Cr2TiW2N5 (space group P3m1), +1% biaxial strain in the (0001) plane
functional: PBEsol
volume per atom: 9.3 Å³ per atom

Sn3S2Te4 (space group P3m1, #156)
functional: HSE06+D3(BJ)
mean density of states in a window of roughly ±0.2 eV centred on E_F: 0.169 states/eV per atom

CuMoO4 (space group Cmcm, #63), +1.6% uniaxial strain along [100]
functional: evGW0@r2SCAN
computed energy band gap: 4.08 eV

UFe4Si4 (space group I4/m, #87), +1.2% biaxial strain in the (001) plane
functional: HISS
remark: not the ground state
computed energy band gap: 0.00 eV

CHF3 (space group P6_3, #173), at 8 GPa
functional: HSE06+D3
remark: doubtful: two programs disagree under rVV10
effective mass of electrons: 3.29 m0

BaPb2Te3 (space group P-3m1), -0.5% biaxial strain in the (0001) plane
functional: evGW0@PBEsol
computed E_g^dir: 1.774 eV
median of the energy distribution of optical transitions: 3.370 eV

TiSiC2 (space group P6_3mc, #186), -0.75% uniaxial strain along [11-20]
functional: r2SCAN
remark: doubtful
hole effective mass m_h* harmonically averaged over directions: 1.496 m0

W5Cr4 (space group I4/mmm, #139)
functional: PBEsol
mean density of states in a window of roughly ±0.2 eV centred on E_F: 0.572 states/eV per atom

NaFeSb2O6 (space group R3, #146), on the lattice of NaFeBi2O6
functional: r2SCAN
magnetic moment: 0.50 μ_B/atom

Cd5HgS3TeSe2 (space group Cm), -2.4% biaxial strain in the (001) plane, other dimensions held
functional: HSE06
remark: doubtful: two programs disagree under PBEsol
E_strained − E_unstrained: 13.36 meV/atom

MgGa2Se4 (space group P-42m, #111)
functional: PET-OMat-S (machine-learned potential)
incompressibility: 38 GPa

InGa4P2N2Sb (space group Cm), at 2.5 GPa
functional: rSCAN
mean density of states in a window of roughly ±0.2 eV centred on E_F: 0.104 states/eV per atom

MnAlB (space group C2/m, #12)
functional: r2SCAN+rVV10
remark: doubtful: it includes the strain energy of another functional's geometry
formation enthalpy: -0.22 eV/atom

C46H26Br6N8O12 (space group P-1, #2), at 3 GPa
functional: SevenNet-l3i5+D3(BJ) (machine-learned potential)
volume per atom: 9.6 Å³ per atom

CsGdTe2 (space group P6_3/mmc, #194)
functional: DSH
magnetic moment: 1.75 μ_B/atom

MgHf2N (space group R3m, #160)
functional: MACE-MPA-0 (machine-learned potential)
remark: without LO-TO splitting
highest phonon wavenumber at q = 0 (without LO–TO splitting): 409 cm-1

VPd2Au (space group R-3m, #166)
functional: PBEsol
formation enthalpy: -0.16 eV/atom

K2CdGeSe4 (space group I-4)
functional: TPSSh
computed E_g^dir: 2.449 eV
median of the energy distribution of optical transitions: 6.027 eV

CaBiAsO6 (space group P312, #149)
functional: vdW-DF
computed E_g^dir: 2.114 eV

brookite (TiO2), +2.25% shear strain between [010] and [001]
functional: LDA
computed energy band gap: 2.20 eV
experiment: unstrained TiO2 (brookite, Pbca): band gap = 3.2 eV (approximate)

Mg2CuAlSe4 (space group I-42m)
functional: PET-OMat-S (machine-learned potential)
G_Hill: 22.06 GPa
aggregate Young's modulus Y (VRH): 58.22 GPa
elastic stiffness constant C11: 71.92 GPa
elastic stiffness constant C12: 44.08 GPa
elastic stiffness constant C13: 44.27 GPa
elastic stiffness constant C33: 75.10 GPa

BaSrRhH5 (space group Imm2), +2.4% uniaxial strain along [100], other dimensions held
functional: r2SCAN
effective mass of electrons: 0.68 m0

Sr2TaNbN2O4 (space group P4cc, #103)
functional: DD-RSH-CAM
computed energy band gap: 3.42 eV

Mg2HgCdTe4 (space group P3m1, #156)
functional: SevenNet-0 (machine-learned potential)
formation enthalpy: -0.61 eV/atom

Ga2BPAs2 (space group Imm2, #44)
functional: GW (G0W0 from r2SCAN)
computed energy band gap: 1.03 eV

CaO2 (space group Pa-3)
functional: HSE06
computed E_g^dir: 5.798 eV
hole effective mass m_h* harmonically averaged over directions: 1.932 m0

TiAg8 (space group I4/mmm)
functional: HSE12
mean density of states in a window of roughly ±0.2 eV centred on E_F: 0.396 states/eV per atom
spin polarization around the Fermi energy: 24.81 %
max. atomic spin moment m_s: 1.588 μB

alpha-Fe2O3 (space group R-3c, #167), at 10 GPa
functional: WC
remark: doubtful: the result may owe much to the strain of another method's geometry
mean density of states in a window of roughly ±0.2 eV centred on E_F: 0.787 states/eV per atom
spin polarization around the Fermi energy: -99.86 %
max. atomic spin moment m_s: 0.923 μB
experiment: Fe2O3 (α, corundum, R-3c) at ambient pressure: ordered moment = 5 μB (for Fe)

ZrCuGe (space group I4/mmm, #139)
functional: PET-OMat-S (machine-learned potential)
G_Hill: 71.05 GPa
aggregate Young's modulus Y (VRH): 179.5 GPa
elastic stiffness constant C11: 201.7 GPa
elastic stiffness constant C12: 105.0 GPa
elastic stiffness constant C13: 70.80 GPa
elastic stiffness constant C33: 240.4 GPa

Sc2BiSbSe6 (space group Cm), +1.5% shear strain between [001] and [010]
functional: rVV10
effective mass of electrons: 0.42 m0

FeRhAl2 (space group P4/mmm, #123)
functional: HSE06
mean density of states in a window of roughly ±0.2 eV centred on E_F: 0.241 states/eV per atom
spin polarization around the Fermi energy: -42.57 %
max. atomic spin moment m_s: 0.574 μB

V2RhPt (space group P4/mmm, #123)
functional: PBEsol
lowest Γ-point phonon frequency excluding acoustic modes (imaginary reported as negative): 98.17 cm-1